Q: What does r2SCAN give for Ag₂I₃ [R3̄c]?
A: The cell volume per atom is 32 A^3/atom.

Q: What does PBE give for B2 LiHg ([110] axis strained uniaxially by +0.75%)?
A: The DOS near EF (about ±0.2 eV) is 0.298 states/eV per atom, the avg. Fermi velocity vF is 12.05 10⁵ m/s, the ΔE vs. the undeformed cell is 0.166 meV/atom and the uniaxial normal stress (compression negative) is 0.361 GPa.

Q: What does PBEsol give for rhombohedral LaAlO3 [R-3c] (+1.5% uniaxial strain along [11-20])?
A: The ΔE vs. the undeformed cell is 1.808 meV/atom and the uniaxial normal stress (compression negative) is 4.112 GPa.

Task: estimate the PBE result for Ir₄GeSi [P6̄m2].
Answer: density 16.81 g/cm^3, average nearest-neighbour interatomic distance 2.534 Å, lattice parameter a 4.229 Å, unit-cell edge length c 5.544 Å and Ir-site bond distance averaged over the first neighbor shell 2.739 Å